DFT results

We ran SCAN on Ga2RuZr6 in P-62m, #189 (remark: doubtful: it includes the strain energy of another functional's geometry) and found that its formation energy is -0.5 eV per atom.
When HgIn4P4Te in R3m, #160 is calculated with MACE-MPA-0 (machine-learned potential), the formation energy is -0.2 eV per atom.
When InIrMgNi in F-43m, #216 is calculated with r2SCAN, the formation energy is -0.3 eV per atom.
When BaCaO12Sr2Ti2Zr2 in R3m, #160 is calculated with MACE-MPA-0 (machine-learned potential), the formation energy is -3.3 eV per atom.
We ran HSE06 on tricopper antimonide in Pm-3m, #221 and found that its formation energy is 0.0 eV per atom. Measurements on Cu3Sb (phase not stated) find a formation enthalpy of -2.5 kcal/mol (298 K).
We ran HSE06+D3(BJ) on TaNb3S5Te3 in P3m1 (remark: doubtful: it includes the strain energy of another functional's geometry) and found that its formation energy is -0.9 eV per atom.
When Pb2Sn2MgS5 in R3m is calculated with PET-OMat-S (machine-learned potential), the formation energy is -0.6 eV per atom.
We ran PBEsol on Co6NiPt in C2/m, #12 and found that its formation energy is 0.0 eV per atom.
We ran vdW-DF-C09 on BaSn in P63/mmc and found that its formation energy is -0.6 eV per atom.
When AlFSe in C2/m, #12 is calculated with SevenNet-0+D3(BJ) (machine-learned potential), the formation energy is -1.8 eV per atom.
We ran MACE-MPA-0 (machine-learned potential) on CoHfPd2 in P4/mmm, #123 and found that its formation energy is -0.6 eV per atom.
We ran RPA@r²SCAN on CdCoRhTa in I-4m2, #119 and found that its formation energy is -0.2 eV per atom.
When C4Hf3NV2 in R3m, #160 is calculated with HSE06 (remark: doubtful: it includes the strain energy of another functional's geometry), the formation energy is -0.9 eV per atom.
We ran r2SCAN on Bi2S2Te in Immm, #71 and found that its formation energy is -0.3 eV per atom.
When AgBa6Ni in P-31c, #163 is calculated with BEEF-vdW, the formation energy is -0.1 eV per atom.
We ran PBEsol on CuGdSi in P4/nmm, #129 and found that its formation energy is -0.7 eV per atom.
We ran r2SCAN on Al4NP2Sb in Amm2 and found that its formation energy is -0.5 eV per atom.
We ran PET-MAD-S 1.6 (machine-learned potential) on BaSrAu2Sn in Cm and found that its formation energy is -0.8 eV per atom.
We ran SOGGA on ordered InP0.25Sb0.75 in I-42m, #121 and found that its formation energy is 0.0 eV per atom.
We ran PET-OMat-S (machine-learned potential) on Fe2Mn5Pd7 in P4/mmm, #123 (remark: not the ground state) and found that its formation energy is -0.1 eV per atom.
We ran r2SCAN on ordered BaSe0.8Te0.2 in I4/m, #87 and found that its formation energy is -2.3 eV per atom.
We ran MACE-MPA-0+D3(BJ) (machine-learned potential) on BrH3Sn in Cmc21, #36 (remark: doubtful: it relaxed to a cell whose proportions differ from the given one's by over 8%) and found that its formation energy is -0.2 eV per atom.
We ran PBEsol on AlCdInS2Te2 in C2, #5 and found that its formation energy is -0.6 eV per atom.
We ran optB86b-vdW on yttrium scandate in Pmn21, #31 (remark: doubtful: it includes the strain energy of another functional's geometry) and found that its formation energy is -3.7 eV per atom.